Within RPBE, HfNbV2O8 in P2 is found to have a magnetic moment of 0.25 Bohr magnetons per atom. Within DFT (PBE), V₁₀RuPd₄ intermetallic in No. 136 is found to have a magnetic moment of 0.00 Bohr magnetons per atom.